Simulation summary

DFT (r2SCAN) run on BeZnS2 [P-4m2], +1.5% uniaxial strain along [001] finished: calculated E_gap = 3.47 eV